Rh4ZnSi2 in No. 139 / r2SCAN / phonon-limited resistivity at 300 K along the best direction in r2SCAN: 11.32 μΩ cm / ratio of the highest to the lowest resistivity by direction in r2SCAN: 2.84 / phonon-limited resistivity at 77 K by Ziman's formula in r2SCAN: 2.08 μΩ cm / rise of the phonon-limited resistivity with temperature at 300 K in r2SCAN: 0.371 % per K / Drude lifetime of the electrons at 300 K: 16.1 fs / plasma energy in r2SCAN: 4.59 eV
TlTeI3 in No. 1 / HSE06 / calculated least direct gap: 2.16 eV
Mg2ZnTe3 in No. 9, (010)-oriented surface / r2SCAN / ionization energy: 5.95 eV
Be2Si2As3P in No. 5 / r2SCAN / density: 3.73 g/cm³ / energy above competing phases: 4 meV/atom / cohesive energy: 3.95 eV/atom
BaZn2O3 in Pna21, (100) surface / r2SCAN (remark: perhaps lowered by a distortion) / surface energy: 0.74 J/m²
ZnBeTe2 in No. 115 / r2SCAN / density: 5.35 g/cm³ / energy above competing phases: 19 meV/atom / cohesive energy: 2.95 eV/atom
Sc8C2N3 in No. 12 / r2SCAN / shear modulus: 71 GPa / Young's modulus: 181 GPa
Ba2Au3 in No. 63 / r2SCAN / shear modulus: 16 GPa / Young's modulus: 43 GPa